When Ag at the Σ13 symmetric tilt grain boundary of hcp Ru with boundary plane (31-40) and tilt axis [0001] (solute on the Ru site 3.2 Å away from the interface plane, boundary area of 0.83 nm² per solute atom) is calculated with DFT-r2SCAN (remark: this method missed its lab check), the impurity segregation energy with respect to the substitutional position in bulk Ru (negative = attractive) is -0.12 eV.